When an In atom (bonded to 6 O at 2.07 to 2.35 Å) in amorphous InGaZnO4 (defect-free, quenched sample 7) is calculated with r²SCAN (remark: such values missed their lab check, which had only other elements; a learned potential made the glass), the C_Q(¹¹⁵In) is -270 MHz and the asymmetry parameter η of the electric field gradient tensor is 0.66.

When gaseous CdI (name: cadmium monoiodide) is calculated with ωB97M-V without VV10//ωB97X-D3(BJ) (remark: not checked against measurements), the mean static electronic polarizability volume α′ is 12.2 Å³.

We ran r²SCAN on Ti on Si's site next to interstitial H in beta-Si3N4 (space group P63/m) (charge -1, Cs symmetry, local vibrational mode: the 5th highest of 8, mostly of atoms other than the defect's H) (remark: may lie within the host's longitudinal optical band) and found that its KE(N)/KE(mode) for N at 2.06 Å from defect H (higher ratio of 2 such atoms) is 0.29, its kinetic energy distribution (KED) fraction for the more weakly contributing of 2 N atoms located 2.06 Å from the defect H is 0.29, its higher of the kinetic energy distribution (KED) fractions for the 2 silicon atoms 1.78 Å from the defect's hydrogen is 0.04, its KE(defect H)/KE(mode) is 0.03 and its mode KE fraction on one Si at 1.78 Å from defect H (lower of 2 values) is 0.03.

When C on Mo's site in 3R-MoS2 (space group R3m) is calculated with HSE06, the (-1/0) CTL above the VBM is 0.40 eV, the (-1/0) CTL below the CBM is 0.94 eV, the (-2/-1) CTL above the VBM is 0.95 eV and the (-2/-1) CTL below the CBM is 0.39 eV.

We ran r2SCAN on r2SCAN+rVV10 geometries on a surface Si atom (bonded to 3 Si, and to F of the adsorbate; 0.3 Å below the adsorbate-free surface's top heavy atom; one of 3 alike) beside reacted SF4 (split into FS (on Si) and 3 × F (on Si)) on clean Si(100)-p(2×2) with buckled dimers (adsorbed at an areal density of 0.85/nm²) (remark: other products may be lower) and found that its ground-state Bader charge of Si is 0.80 e, its Bader charge on core-ionised Si, counting the hole's positive charge is -0.20 e and its initial-state Si 2p3/2 CLS range over like atoms (max − min) is 0.28 eV.

We ran harmonic transition-state theory on optB88-vdW//rev-vdW-DF2 on the reaction RhCl(CO)2* + Zn* → Rh(CO)2* + ZnCl* on the Rh(111) surface (remark: the same calculation in rev-vdW-DF2 missed its lab check on barriers; close to its periodic image, so may depend on the cell's size; a lower path, on which other bonds change too, may exist) and found that its log10 of the forward rate constant in site⁻¹ s⁻¹ at 200 °C and unit coverages is 9.1, its log10 of the forward rate constant in site⁻¹ s⁻¹ at 300 °C and unit coverages is 9.9, its log10 of the forward rate constant in site⁻¹ s⁻¹ at 400 °C and unit coverages is 10.4 and its log₁₀(k_−1/s⁻¹), reverse step, per site with θ = 1 for each reacting adsorbate, T = 300 °C is 9.7.

We ran LAK on r2SCAN geometries on an O atom (bonded to 2 Ga and 1 Zn at 1.83 to 1.93 Å) in amorphous Ga-Zn oxide (Ga:Zn = 2:1) (defect-free, quenched sample 1) (remark: such values missed their lab check; a learned potential made the glass) and found that its ¹⁷O quadrupole coupling C_Q (eQV_zz/h) is 4.59 MHz.

We ran HSE06 on a regular Si-Si bond with added Cl near the interface of SiO2 on Si(001) (model 2) (1.9 Å into the Si from interface 1) (remark: one site in one model; this method missed its lab check) and found that its isotropic hyperfine coupling constant A_iso of the 29Si nucleus with the most spin density, charge state 0 is -474.6 MHz.

We ran r2SCAN ΔSCF on r2SCAN+rVV10 geometries on a surface Si atom (bonded to 3 Co and Si, and to O of the adsorbate; 1.3 Å below the adsorbate-free surface's top heavy atom) beside adsorbed atomic O on bare CoSi2(111), ending in a Si-Co-Si trilayer (coverage 0.91 per nm²) (remark: its lab check passed, but had no case like this; a bond of the surface opens) and found that its Si 2p3/2 BE (vs. EF, one-point calibration to experiment) is 99.92 eV, its XPS chemical shift of Si 2p3/2 from the substrate component is 0.53 eV, its initial-state term of ΔEB(Si 2p3/2) relative to the substrate line is 0.39 eV and its final-state contribution to the Si 2p3/2 core-level shift relative to the substrate peak is 0.14 eV.

We ran r2SCAN + T-matrix and Boltzmann transport on a Ge-on-C substitution in 4H-SiC (space group P6_3mc, No. 186) (4H polytype, hexagonal carbon site, q = +2, 2 unpaired spins, without phonon-carrier scattering, defect density 1e20 cm⁻³, orientation-averaged) (remark: this method missed its lab check on dopants that give free carriers; the defect's scattering is probably a little low; leaves out scattering by the defect's spin or reorientation; rough, as its electronic state depends on the k-points; the force constants are rough; sensitive to a small gap between the defect's levels) and found that its relative reduction in κph (300 K) is 69 % and its excess thermal resistivity at 300 K is 5.2 m K/kW.

We ran transition-state theory on optB88-vdW//r2SCAN+rVV10 (no better than guessing on published processes) on the initial uptake of bis(ethylcyclopentadienyl)ruthenium after the inhibitor aniline (100 Pa; a full layer wherever it stays) on bare W(110) versus methylated amorphous SiO2 (a model of SiOCH), with 2.8 Si-CH3 and 1.4 OH per nm² (at 10 Pa precursor) (remark: r2SCAN+rVV10 missed its lab check on sticking probabilities; first steps on ideal surfaces, not a film's selectivity; one patch of a glass that a learned potential made; the limits are for a further step that takes 1 s or no time; the slab may have a lower form; this approach missed its lab check on selectivity; uptake on SiOCH is rough; uptake on W(110) may be too high) and found that its lower bound on log10 of the ratio of uptake rates, W(110) to SiOCH, at 150 °C is 14.4 and its upper limit of log10 of the uptake rate on W(110) over that on SiOCH at 150 °C is 18.1.

When the reaction Hf(NMe2)4 → Hf(NMe2)3* + NMe2* (Hf(NMe2)4 = tetrakis(dimethylamido)hafnium) at a full inhibitor layer of methanesulfonic acid (bound by MeSO3H → CH3SO3* + ½ H2; 6.1 per nm²), less one molecule per cell, on clean W(110) surface (simulation cell cross-section 1.48 nm²) is calculated with optB88-vdW//r2SCAN+rVV10 (remark: not checked against measurements; a lower path may exist; from a constrained structure, not a true saddle; its electronic state is in doubt; the inhibitors move aside, over an unknown barrier), the reaction barrier from the adsorbed state is 3.52 eV.

When MgHg2 (space group I4/mmm) is calculated with RPBE + Boltzmann transport with electron-phonon scattering (remark: the same calculation in r2SCAN missed its lab check on Hall coefficients for a constant mean free path; may not be converged), the ordinary Hall effect (OHE) coefficient in a weak a-axis magnetic field at 295 K (negative for electrons) is -1.65 ×10⁻¹⁰ m³/C, the initial slope dρ_H/dB of the ordinary Hall resistivity at 295 K for B ∥ c (negative if electron-like) is -1.27 ×10⁻¹⁰ m³/C, the ordinary Hall effect (OHE) coefficient averaged over orientations at 295 K (weak field, negative for electrons) is -1.52 ×10⁻¹⁰ m³/C and the lattice-scattering-limited Hall mobility at 295 K based on averages over directions is 6.6 cm2/V·s.

We ran LAK on La substituting for Hf in amorphous HfO2 sandwiched between Ru(0001) electrodes (distance to the outermost electrode plane 2.6 Å, interface 1, neighbours: 5 O, 3 Ru, sheet density 10.5×10¹³ cm⁻²) (remark: one site in one model) and found that its change in the electrode's Bader electron count caused by the defect is -0.38 and its Bader partial charge of La is 2.04 e.

We ran r2SCAN+rVV10 on Sr-doped tetragonal (P42/nmc) ZrO2 with Sr on 6.25% of cation sites and compensating vacancies on 3.12% of O sites (Zr30Sr2O62 SQS supercell, one configuration, matched to the polar phase's (001) plane at 0% biaxial strain, own lowest-energy orientation) (remark: the tetragonal cell is distorted, and is tetragonal only on average) and found that its effective coordination number (ECN) of Sr is 7.7, its mean bond length around Sr is 2.481 Å, its effective coordination number (ECN) of Zr is 6.5, its mean bond length around Zr is 2.144 Å, its effective coordination number (ECN) of O is 3.3 and its mean bond length around O is 2.152 Å.

When an O atom (bonded to 1 Ga and 3 Zn at 1.85 to 2.09 Å) in amorphous Ga-Zn mixed oxide with a molar Ga-to-Zn ratio of 1:5 (defect-free, melt-quenched sample 1) is calculated with r²SCAN (remark: such values missed their lab check; a learned potential made the glass), the ¹⁷O quadrupole coupling C_Q (eQV_zz/h) is 1.48 MHz and the asymmetry parameter η of the electric field gradient tensor is 0.48.

When the dissociative attachment process e + SbOF2 → F + SbOF⁻ in the gas phase is calculated with CCSD(T)//ωB97X-D3(BJ) (remark: not checked against measurements), the Eth (thermochemical, 0 K) is 1.33 eV.

When Y-doped polar orthorhombic Hf0.5Zr0.5O2 (Pca2₁) with Y on 6.25% of cation sites and charge-compensating vacancies on 1.56% of O sites (Hf15Zr15Y2O63 SQS (one configuration), (001) film strained biaxially by -2%, collective polarization reversal, anions crossing the cation planes, Pbcm-mediated) is calculated with PBEsol (remark: not checked against measurements), the ferroelectric switching barrier is 143.5 meV per formula unit, the ΔE between final and initial polarization states, E_final − E_initial, with dopants kept on their original sites is 2.6 meV per formula unit and the Ps = ΔP/2 along the c axis is 66.0 μC/cm2.

We ran PBEsol on an Ag-on-In substitution in bixbyite In2O3 (In position of site symmetry C2, charge state 0) and found that its minimum principal value of the onsite force-constant tensor Φii of the silver atom is 8.2 eV/Å², its Ag self-force constant in the principal direction of intermediate stiffness is 25.4 eV/Å² and its maximum principal value of the onsite force-constant tensor Φii of the silver atom is 25.9 eV/Å².

We ran PBE0-D3(BJ)//ωB97X-D3(BJ) on the gas-phase dissociative ionization e⁻ + Htriaz → (CH3)2CHNN + NHiPr⁺ (rearranged) + 2 e⁻ (parent molecule: 1,3-diisopropyltriazene) and found that its Eth (thermochemical, 0 K) is 6.83 eV.

When the reaction MoOF4* + AlH3* → AlH3F* + MoOF3* on Mo(110) is calculated with rev-vdW-DF2 (remark: this method missed its lab check; a reactant or product has no intact minimum; further bonds break past the saddle), the energy barrier measured from the isolated adsorbed reactants is 0.41 eV.

When the reaction [C2H6N]* + MoCl5 → Cl* + [C2H6N]MoCl4 at a full inhibitor layer of (dimethylamino)trimethylsilane (bound by SiMe3(NMe2) → SiC3H9* + C2H6N*; 0.7 per nm²) on amorphous SiO2 dried to 1.4 free OH per nm², with strained Si atoms exposed (simulation cell cross-section 1.45 nm²) is calculated with optB88-vdW//r2SCAN+rVV10 (remark: not checked against measurements; one patch of a glass that a learned potential made; the slab has a lower form), the energy of the transition state with respect to the separated reactants is 0.59 eV, the reaction barrier from the adsorbed state is 1.72 eV, the reaction energy before product desorption, relative to the separated reactants is -0.85 eV and the overall reaction energy, separated reactants to separated products is -0.17 eV.

We ran r2SCAN+rVV10//rev-vdW-DF2 on atomic Cl adsorbed on Si-terminated C54-TiSi2(111) precovered with 10.3 Cl per nm² (1.36 nm² cell) (remark: the same calculation in rev-vdW-DF2 missed its lab check on clean surfaces; the surface itself rearranges; the layer rearranges into a lower form than its reference; the layer has a lower arrangement that the search missed; may include a further rebuilding of the surface) and found that its adsorption energy ΔE_ads (exothermic negative) is -3.01 eV and its change in adsorption energy relative to the clean surface (positive = weaker binding) is 0.31 eV.

When a Hf antisite on the Si site in HfSi2 (space group Cmcm, No. 63) (Si site, Wyckoff 4c, nearest neighbor Si, dNN = 2.58 Å) is calculated with RPBE + defect scattering theory (remark: not checked against measurements), the average residual resistivity per at.% over crystal directions, dilute limit is 85.4 μΩ cm per at.%.

When the CO2⁻ + CH3 channel of dissociative attachment to OAc in the gas phase (parent molecule: the neutral radical of the acetato ligand) is calculated with PBE0-D3(BJ)//ωB97X-D3(BJ) (remark: not checked against measurements), the Eth (thermochemical, 0 K) is 0.02 eV.

When O(i) diffusion in IrSi (space group Pnma, No. 62) (along [100], the slowest diffusion direction) is calculated with r2SCAN+rVV10 + harmonic transition-state theory on rescaled r2SCAN geometries and vibrations (remark: not checked against measurements; one hop wasn't confirmed by a DFT saddle, so a barrier may be higher; most of the impurity would be trapped at vacancies, so a measured diffusivity would be lower), the log₁₀[D(100 °C)/(m² s⁻¹)] is -21.3, the log₁₀[D(400 °C)/(m² s⁻¹)] is -14.6, the log₁₀[D(800 °C)/(m² s⁻¹)] is -11.5, the activation energy for diffusion from the Arrhenius slope at 400 °C is 1.10 eV and the log₁₀ of the diffusivity prefactor in m²/s at 400 °C is -6.4.

We ran r²SCAN on interstitial H at the Σ5 (310)[001] symmetric tilt grain boundary in CsCl-type NiAl (one solute atom per 0.78 nm²) (remark: not checked against measurements) and found that its ΔE_seg for the preferred segregation site, vs an interstitial site in bulk NiAl (<0 = bound) is -0.80 eV.

We ran ωB97M-V/SMD//B3LYP-D4 with 12 explicit outer waters on the reaction [Zn(C6H5O2)(H2O)4]⁺(aq) ⇌ [Zn(C6H4O2)(H2O)4](aq) + H⁺(aq) (ligand, in any protonation state: catecholate) (remark: this method missed its lab check; the method's mean absolute error on like measurements is 1.6 log units) and found that its pK_a at 25 °C is 7.9 and its ΔG° of reaction at 25 °C is 44.8 kJ/mol.

When the gas-phase dissociation BMe2(NCO)⁻ → BMe(NCO)⁻ + CH3 is calculated with ωB97M-V//ωB97X-D3(BJ) (remark: not checked against measurements; the ion is at best metastable), the fragmentation energy at 0 K is 3.51 eV.

When F on N's site next to a vacancy of N in θ-TaN (space group P-6m2) (in the lowest form on its migration path) is calculated with PBEsol (remark: a rival form or path lies close; a doubtful electronic state; not checked against measurements), the relaxation volume is 2.9 Å³.

We ran rev-vdW-DF2 on NH2 adsorbate on Al3Ti(110), Al-terminated and found that its minimum adsorbate–surface N–Al distance is 1.98 Å and its r(N–H) within the adsorbate is 1.03 Å.

When wurtzite GaN with 4.17% Mg and 2.08% Ta on the cation sublattice (fully relaxed, single Ga45Mg2TaN48 SQS, single domain) is calculated with PBEsol (remark: not checked against measurements), the stress-form piezoelectric constant (e33) is 0.82 C/m², the stress-form piezoelectric constant (e31) is -0.43 C/m², the stress-form piezoelectric constant (e15) is -0.29 C/m² and the e31,f is -0.65 C/m².